Computed values

DFT-r2SCAN predicts that a (010)-oriented monoclinic Sr₂AgAl surface in P2₁/m, no. 11 (11.6 Å thin film) has an average nearest-neighbor distance ⟨d_NN⟩ of 2.950 angstrom, a slab thickness between the outermost nuclei of 9.397 angstrom and a closest atom–atom distance of 2.535 angstrom. DFT-r2SCAN gives a (110)-oriented orthorhombic ZrSnS₄ surface in Imma, no. 74 (7.7 Å thin film) an average nearest-neighbor distance ⟨d_NN⟩ of 2.443 angstrom, a slab thickness between the outermost nuclei of 5.950 angstrom and a closest atom–atom distance of 2.395 angstrom. DFT-r2SCAN predicts that a (001)-oriented K2NiF4-type Sr₂RuO₄ surface (19.0 Å thin film) has an average nearest-neighbor distance ⟨d_NN⟩ of 2.135 angstrom, a slab thickness between the outermost nuclei of 16.93 angstrom and a closest atom–atom distance of 1.926 angstrom. DFT-r2SCAN predicts that a (110)-oriented tetragonal Ni₃B surface in I4̄, no. 82 (11.8 Å thin film) has an average nearest-neighbor distance ⟨d_NN⟩ of 2.045 angstrom, a slab thickness between the outermost nuclei of 10.41 angstrom and a closest atom–atom distance of 2.004 angstrom. DFT-r2SCAN gives the (100) surface of CdHg4Se4Te in I-4m2 (4.4 Å film) an average nearest-neighbor distance ⟨d_NN⟩ of 2.614 angstrom, a slab thickness between the outermost nuclei of 3.085 angstrom and a closest atom–atom distance of 2.586 angstrom. DFT-r2SCAN predicts that a (112̄0)-oriented rhombohedral PtAgCu₂ surface in R3̄m, no. 166 (4.1 Å thin film) has an average nearest-neighbor distance ⟨d_NN⟩ of 2.556 angstrom, a slab thickness between the outermost nuclei of 2.864 angstrom and a closest atom–atom distance of 2.367 angstrom. DFT-r2SCAN gives a (112̄0)-oriented rhombohedral Sn₂Si₇C surface in R3m, no. 160 (3.8 Å thin film) an average nearest-neighbor distance ⟨d_NN⟩ of 2.215 angstrom, a slab thickness between the outermost nuclei of 2.856 angstrom and a closest atom–atom distance of 1.773 angstrom. DFT-r2SCAN predicts that a (100)-oriented tetragonal TiWCu surface in P4/nmm, no. 129 (4.7 Å thin film) has an average nearest-neighbor distance ⟨d_NN⟩ of 2.524 angstrom, a slab thickness between the outermost nuclei of 3.087 angstrom and a closest atom–atom distance of 2.410 angstrom. DFT-HSE06 gives the (110) surface of CoCrO4 in Cmcm (4.5 Å film) an average nearest-neighbor distance ⟨d_NN⟩ of 1.703 angstrom, a slab thickness between the outermost nuclei of 3.211 angstrom and a closest atom–atom distance of 1.587 angstrom. DFT-r2SCAN gives a (110)-oriented pyrite-type GeN₂ surface in Pa3̄, no. 205 (9.9 Å thin film) an average nearest-neighbor distance ⟨d_NN⟩ of 1.589 angstrom, a slab thickness between the outermost nuclei of 9.632 angstrom and a closest atom–atom distance of 1.236 angstrom. DFT-r2SCAN gives a (001)-oriented orthorhombic Pb₂SnS₃ surface in Immm, no. 71 (6.2 Å thin film) an average nearest-neighbor distance ⟨d_NN⟩ of 2.848 angstrom, a slab thickness between the outermost nuclei of 4.022 angstrom and a closest atom–atom distance of 2.793 angstrom. DFT-PBEsol predicts that a film, in (110) orientation, of Fe₂PtAu (thickness ≈ 8 Å, Li substituted for the outermost Au) has an average nearest-neighbor distance ⟨d_NN⟩ of 2.561 angstrom, a thickness between the outermost atoms of 6.123 angstrom and a substituent–host NN distance in the slab of 2.719 angstrom. DFT-HSE06 gives a (100)-oriented tetragonal KAuTe₂ surface in P4/mbm, no. 127 (8.0 Å thin film) an average nearest-neighbor distance ⟨d_NN⟩ of 2.908 angstrom, a slab thickness between the outermost nuclei of 6.917 angstrom and a closest atom–atom distance of 2.655 angstrom. DFT-r2SCAN gives a (112̄0)-oriented rhombohedral MgSc₄AgZn₂ surface in R3̄m, no. 166 (9.6 Å thin film) an average nearest-neighbor distance ⟨d_NN⟩ of 2.836 angstrom, a slab thickness between the outermost nuclei of 7.911 angstrom and a closest atom–atom distance of 2.759 angstrom. DFT-PBEsol predicts that a film, in (100) orientation, of HfMo₂Ga₂ (≈10-Å-thick layer with the outermost Ga substituted by In, indices in the ordered crystal's lattice basis) has an average nearest-neighbor distance ⟨d_NN⟩ of 2.601 angstrom, a thickness between the outermost atoms of 9.647 angstrom and a substituent–host NN distance in the slab of 2.753 angstrom. DFT-r2SCAN predicts that a (100)-oriented orthorhombic Pd₅Zn₂Si surface in Pbam, no. 55 (8.1 Å thin film) has an average nearest-neighbor distance ⟨d_NN⟩ of 2.458 angstrom, a slab thickness between the outermost nuclei of 7.001 angstrom and a closest atom–atom distance of 2.344 angstrom. DFT-r2SCAN predicts that the (11-20) surface of SrCaSi4 in P-3m1 (7.8 Å film) has an average nearest-neighbor distance ⟨d_NN⟩ of 2.668 angstrom, a slab thickness between the outermost nuclei of 6.632 angstrom and a closest atom–atom distance of 2.320 angstrom. DFT-r2SCAN predicts that a (112̄0)-oriented trigonal Au₂AgInSb surface in P3m1, no. 156 (4.3 Å thin film) has an average nearest-neighbor distance ⟨d_NN⟩ of 2.717 angstrom, a slab thickness between the outermost nuclei of 3.611 angstrom and a closest atom–atom distance of 2.701 angstrom. DFT-r2SCAN predicts that a (110)-oriented monoclinic NbPt₄Pd₂ surface in C2/m, no. 12 (10.7 Å thin film) has an average nearest-neighbor distance ⟨d_NN⟩ of 2.667 angstrom, a slab thickness between the outermost nuclei of 9.832 angstrom and a closest atom–atom distance of 2.542 angstrom. DFT-PBEsol gives a (010)-oriented monoclinic Ag₂PdF₄ surface in P2₁/c, no. 14 (13.1 Å thin film) an average nearest-neighbor distance ⟨d_NN⟩ of 2.072 angstrom, a slab thickness between the outermost nuclei of 12.41 angstrom and a closest atom–atom distance of 1.959 angstrom. r2SCAN+D3(BJ) gives a 2D sheet of monoclinic Hf₂TaTe₆ in C2/m, no. 12 (2L) an average nearest-neighbor distance ⟨d_NN⟩ of 2.837 angstrom, a thickness between the outermost atoms of 10.56 angstrom and an average interlayer distance d of 6.985 angstrom. DFT-PBEsol predicts that a (100)-oriented monoclinic Co₂Ni₃Al₂ surface in C2/m, no. 12 (11.2 Å thin film) has an average nearest-neighbor distance ⟨d_NN⟩ of 2.374 angstrom, a slab thickness between the outermost nuclei of 10.36 angstrom and a closest atom–atom distance of 2.270 angstrom. DFT-r2SCAN predicts that a (100)-oriented tetragonal YCuAs₂ surface in I4/mmm, no. 139 (9.6 Å thin film) has an average nearest-neighbor distance ⟨d_NN⟩ of 2.592 angstrom, a slab thickness between the outermost nuclei of 8.218 angstrom and a closest atom–atom distance of 2.303 angstrom. DFT-PBEsol predicts that a (100)-oriented monoclinic Ag₂Te₂Se surface in C2/m, no. 12 (6.9 Å thin film) has an average nearest-neighbor distance ⟨d_NN⟩ of 2.615 angstrom, a slab thickness between the outermost nuclei of 5.237 angstrom and a closest atom–atom distance of 2.545 angstrom. DFT-r2SCAN predicts that a (010)-oriented orthorhombic YbPd₂Si surface in Pnma, no. 62 (10.3 Å thin film) has an average nearest-neighbor distance ⟨d_NN⟩ of 2.530 angstrom, a slab thickness between the outermost nuclei of 9.388 angstrom and a closest atom–atom distance of 2.377 angstrom. HSE06+D3 predicts that a 2D sheet of monoclinic InSbSe in Pm, no. 6 (4L) has an average nearest-neighbor distance ⟨d_NN⟩ of 2.694 angstrom, a thickness between the outermost atoms of 26.32 angstrom and an average interlayer distance d of 7.359 angstrom. DFT-r2SCAN gives a (110)-oriented tetragonal La₃Zn₂Al surface in P4/mmm, no. 123 (7.8 Å thin film) an average nearest-neighbor distance ⟨d_NN⟩ of 3.177 angstrom, a slab thickness between the outermost nuclei of 5.141 angstrom and a closest atom–atom distance of 3.133 angstrom. DFT-r2SCAN gives a (100)-oriented orthorhombic CuZn₃Ga surface in Cmcm, no. 63 (4.3 Å thin film) an average nearest-neighbor distance ⟨d_NN⟩ of 2.560 angstrom, a slab thickness between the outermost nuclei of 2.430 angstrom and a closest atom–atom distance of 2.547 angstrom. DFT-r2SCAN gives a (001)-oriented orthorhombic Y₃Pt surface in Pnma, no. 62 (16.1 Å thin film) an average nearest-neighbor distance ⟨d_NN⟩ of 2.798 angstrom, a slab thickness between the outermost nuclei of 14.27 angstrom and a closest atom–atom distance of 2.710 angstrom. DFT-PBEsol gives the (100) surface of Np2Pt2In in P4/mbm (11.4 Å film) an average nearest-neighbor distance ⟨d_NN⟩ of 2.827 angstrom, a slab thickness between the outermost nuclei of 9.921 angstrom and a closest atom–atom distance of 2.796 angstrom. DFT-PBEsol gives a (100)-oriented tetragonal CaCo₂P₂ surface in P4/nmm, no. 129 (3.8 Å thin film) an average nearest-neighbor distance ⟨d_NN⟩ of 2.321 angstrom, a slab thickness between the outermost nuclei of 2.777 angstrom and a closest atom–atom distance of 2.160 angstrom. DFT-HSE06 gives a (010)-oriented orthorhombic Sr₂CaP₄ surface in Fdd2, no. 43 (12.8 Å thin film) an average nearest-neighbor distance ⟨d_NN⟩ of 2.558 angstrom, a slab thickness between the outermost nuclei of 11.42 angstrom and a closest atom–atom distance of 2.210 angstrom.